P63/mmc WS2(0001) on P-43m Cu3NbS4(110)
functional: r²SCAN+rVV10
minimum atom–atom distance between film and substrate: 2.21 Å

cubic CoGa(110) on top of cubic CaS(100)
functional: r²SCAN+rVV10
minimum atom–atom distance between film and substrate: 2.37 Å
interface dipole Δ: 2.32 eV

γ-AgI(100) on top of orthorhombic Ba5Sb4(100)
functional: r²SCAN+rVV10
separation work: 1.34 J/m²
minimum atom–atom distance between film and substrate: 2.70 Å
interface dipole Δ: 1.39 eV

Tl2Ge2O7 [Fd-3m]
functional: HSE06
electron density-of-states effective mass (HSE06): 0.17 m_0
electron Fermi-surface complexity factor calculated with the HSE06 hybrid functional: 1
effective mass m* of electrons along the axis of smallest mass from the HSE06 hybrid functional: 0.17 m_0
m_e* (HSE06, heaviest direction): 0.17 m_0
assured HSE06 conduction-band complexity factor: 1
assured conduction-band density of states effective mass at the HSE06 level: 0.17 m_0

film of cubic BaZrO3(110) on hexagonal CaTa4O11(10-12)
functional: r²SCAN+rVV10 with HSE06 band edges
valence-band edge of BaZrO3 above that of CaTa4O11: 0.187 eV
conduction-band edge of BaZrO3 above that of CaTa4O11: -0.0862 eV

P42/mnm ZnF2(100) on P212121 Ag2SiO3(011)
functional: r²SCAN+rVV10
separation work: 0.839 J/m²
minimum atom–atom distance between film and substrate: 2.00 Å
interface dipole Δ: 1.41 eV

cubic AgCl(110) on top of orthorhombic Ca2SnO4(101)
functional: r²SCAN+rVV10
separation work: 1.07 J/m²
minimum atom–atom distance between film and substrate: 2.16 Å
interface dipole Δ: 1.83 eV

a-Al0.8Nd0.2O1.5 on top of GaN
functional: r²SCAN with hybrid band edges
remark: a learned potential made the glass; this method failed a lab check: barrier for electrons; 4f levels left out
CBO (Al0.8Nd0.2O1.5 relative to GaN): 2.13 eV

HfS2/MoTeS bilayer
functional: r²SCAN+rVV10 with HSE06 band edges
conduction-band edge of HfS2 above that of MoTeS: -0.111 eV

Mo3N2 [R-3c]
functional: rev-vdW-DF2
average volume per atom: 11.3 Å³/atom

Pm-3m HoTl(100) on F-43m BeS(110)
functional: r²SCAN+rVV10 with HSE06 band edges
remark: this method failed a lab check: a barrier's change between two metals on one substrate; 4f levels left out
Schottky barrier to the conduction band: 0.958 eV
Schottky barrier to the valence band: 3.12 eV

Sn2HgHf9 [P42/mmc]
functional: r2SCAN
compression modulus: 118 GPa

orthorhombic V3B4(001) contact to cubic BaZrO3(100)
functional: r²SCAN+rVV10 with HSE06 band edges
remark: this method failed a lab check: a barrier's change between two metals on one substrate
Schottky barrier to the conduction band: 1.76 eV
Schottky barrier to the valence band: 2.92 eV

tetragonal LaOBr(001) on top of tetragonal TmOI(001), lattice match 2
functional: r²SCAN+rVV10
separation work: 0.178 J/m²
minimum atom–atom distance between film and substrate: 3.86 Å
interface dipole Δ: -0.0254 eV

P63/mcm Y5Si3(0001) on Fm-3m Li2Se(111)
functional: r²SCAN+rVV10 with HSE06 band edges
remark: this method failed a lab check: a barrier's change between two metals on one substrate
Schottky barrier to the conduction band: 0.751 eV
Schottky barrier to the valence band: 2.93 eV

cubic CaF2(110) on top of tetragonal CuInS2(110)
functional: r²SCAN+rVV10
separation work: 0.764 J/m²
minimum atom–atom distance between film and substrate: 2.15 Å
interface dipole Δ: -1.98 eV